PET-OMat-S (machine-learned potential) gives the (100) surface of Co3Ag (space group Pmmn) (4.1 Å film) a surface energy per unit area of 1.45 J m⁻².

HSE06@PBE gives a CsO(010) slab (space group Immm) (9.5-Å-thick slab) a theoretical direct band gap of 2.565 eV.

PBEsol gives an ordered Hf0.5Ti0.5O2(001) slab (space group C2/m) (21.6-Å-thick slab) an electron affinity χ of 3.63 eV.

PBEsol gives a SrHBr(100) slab (space group P4/nmm) (12.5-Å-thick slab) an electron affinity χ of 1.45 eV.

MACE-MPA-0 (machine-learned potential) gives an oxygen-for-nitrogen substitution in delta′-Ti2N (1 out of 10) a substitution energy E_sub of -1.28 eV.

r2SCAN gives an indium-for-antimony substitution in SrHfSb2Te2 (space group P4mm) (1 out of 8) a substitution energy E_sub of 0.18 eV.

PBE gives a neutral boron vacancy (site 2 of 2) in CoNiB2 (space group Amm2) (cell size N_atoms = 24) a largest atomic shift in the host crystal of 0.093 Å.

r2SCAN gives PtAuSn2 (space group P-3m1) an electronic density of states near the Fermi level (within about 0.4 eV) of 0.390 states/eV per atom.

PBE gives Al2GaP2As (space group Imm2) a heat of formation of -0.52 eV per atom.

PET-OMat-S (machine-learned potential) gives a neutral Li interstitial in CdCaO2 (space group P-4m2) (32-atom cell, from the pure elements) an energy of formation of -1.48 eV.

r2SCAN gives a tin-for-tungsten substitution in HfWN2 (space group P-6m2) (1 out of 9) a substitution energy E_sub of 4.19 eV.

HSE06@PBE predicts that an atomically thin sheet of GaTe (space group R3m) (thickness of 4 layers) (remark: doubtful) has an electron affinity χ of 3.99 eV.